Simulation summary

r²SCAN on r²SCAN+rVV10 geometries predicts that a surface Ni atom (bonded to 4 Si, and to Mg of the adsorbate; level with the adsorbate-free surface's top heavy atom) beside adsorbed MgCp2 (with a ligand detached from its metal) on pristine (010) facet of Pnma NiSi (smallest lattice constant b) (at a coverage of 0.89/nm²) (remark: the thin slab distorts; the surface is metastable, as it has a lower form; partly dissociated, with a bond stretched by over 18%; at best metastable, as a reacted form is lower) has a net Bader charge of the nickel atom in the ground state of -0.66 e and a Bader charge on core-ionised Ni, counting the hole's positive charge of -0.22 e.